Computed values

With r2SCAN on HSE06 geometries, we obtain for Cd at a substitutional site in Ge (at the measured lattice, charge 0, spin 1, about C3v symmetry, nucleus: Ge with 3 Ge at 2.41 to 2.44 Å and 1 Cd at 2.57 Å, with the most spin, mean of 3 alike) (remark: probably depends on the cell's size; sensitive to the k-mesh; the isotropic part lacks core polarization) an isotropic component of the germanium-73 hyperfine tensor of -9.57 MHz and an anisotropic ⁷³Ge hyperfine coupling constant b (A∥ = a + 2b) of -4.40 MHz.